## aqueous [SbF2(OH)3]²⁻ ion, roughly square pyramidal, singlet
ωB97M-V/SMD//B3LYP-D4 with no outer waters results
HOMO level: -8.397 eV
E_LUMO (possibly a diffuse state): 1.184 eV
ΔE_solv (continuum model): -876.3 kJ/mol
dipole moment about the center of mass: 4.24 D

## aqueous [ReO2(O2)(OH)(H2O)] complex, roughly octahedral, singlet, ligand bound by 2 O; ligand, in any protonation state: peroxide
ωB97M-V/SMD//B3LYP-D4 with no outer waters results
HOMO level: -10.398 eV
E_LUMO (possibly a diffuse state): -0.907 eV
ΔE_solv (continuum model): -100.3 kJ/mol
dipole moment: 8.12 D